ordered Ge0.25Sn0.75O in #8
functional: SevenNet-0 (machine-learned potential)
remark: doubtful: it includes the strain energy of another functional's geometry
formation energy from the elements: -1.2 eV per atom

MoRe in R-3m, at 16 GPa
functional: optB88-vdW
remark: doubtful: it includes the strain energy of another functional's geometry
enthalpy difference with respect to the P3m1 structure: -4.86 meV per atom

AuSb2Sn2 in #21, -2.25% axial strain in the [100] direction
functional: r2SCAN
distance from antimony to the furthest atom in its first coordination sphere: 3.101 Å

CoGeCrO4 in Pnma
functional: r2SCAN
net magnetization: 0.0 μB per atom

ZnNiO2 in R-3m
functional: PBEsol
net magnetization: 0.0 μB per atom

O4TiV in #119
functional: LDA
unit-cell parameter a: 3.721 Å
unit cell dimension c: 9.229 Å
density ρ: 4.231 g/cm³
average distance from each atom to its closest neighbor: 1.895 Å
minimum distance from Ti to its nearest neighbors: 1.903 Å
distance from titanium to the furthest atom in its first coordination sphere: 1.992 Å

Hg3Ni4Si3 in #6
functional: PBEsol
remark: doubtful
unit-cell parameter a: 5.581 Å

CdMg2O4Zn in #12
functional: PBEsol
bulk modulus K: 158 GPa

GaAlPSb in P3m1
functional: PBEsol
cell volume per atom: 25 Å3/atom

AlGaO6Sc2 in #8
functional: LDA
bulk modulus K: 172 GPa

In2LuMnNi4 in #166, (0001) biaxial strain, ε = -0.8%
functional: PET-OMat-S (machine-learned potential)
strain-induced change in total energy: 1.293 meV per atom
average of the two in-plane principal stresses (tension taken as positive): -1.718 GPa

ordered Pd2Ge0.5Si0.5 in #187, using the Ni4GeSi cell parameters
functional: r2SCAN+rVV10
electronic DOS in a window of about ±0.2 eV centered on the Fermi energy: 0.293 states/eV per atom

Rb2PtF6 in P-3m1
functional: PBE
formation energy from the elements: -2.2 eV per atom

CNTh in #12
functional: LDA
remark: doubtful: it includes the strain energy of another functional's geometry
formation energy from the elements: -1.1 eV per atom

Ge3N4 in #159, (0001) biaxial strain, ε = +1.5%
functional: LDA
theoretical direct band gap: 2.052 eV

Cu7NaO4 in #12, shear strain of +3% between the [010] and [001] directions
functional: PBE
remark: doubtful
reciprocal of the direction-averaged inverse hole effective mass: 0.831 mₑ

Ga3PAs2 in P3m1
functional: PET-OMat-S (machine-learned potential)
formation energy from the elements: -0.4 eV per atom

GaAlAs2 in Cm
functional: PBEsol
me*: 0.07 mₑ

GaSbTe3 in #71, P = 4 GPa
functional: MACE-MPA-0 (machine-learned potential)
cell volume per atom: 28 Å3/atom

Al12Mo in #204, shear strain of +1.5% between the [110] and [001] directions
functional: PBE
electronic DOS in a window of about ±0.4 eV centered on the Fermi energy: 0.318 states/eV per atom

Au3Ag2Cu2Al2 in P3m1, at 3 GPa
functional: PBEsol
volume change: -1.979 %

In2Ga8As5Sb5 in Cm, +2% biaxial strain in the (001) plane
functional: PBEsol
average of the two in-plane principal stresses (tension taken as positive): 1.887 GPa

ordered Sn0.25Ge0.75 in #160, shear strain of +4.5% between the [0001] and [1-100] directions
functional: PBE
average distance from each atom to its closest neighbor: 2.544 Å
minimum distance from Ge to its nearest neighbors: 2.494 Å
distance from germanium to the furthest atom in its first coordination sphere: 2.693 Å

Cd2HfO4 in Pbam
functional: SevenNet-l3i5 (machine-learned potential)
remark: without LO-TO splitting
maximum zone-center phonon frequency (no LO-TO splitting): 636 1/cm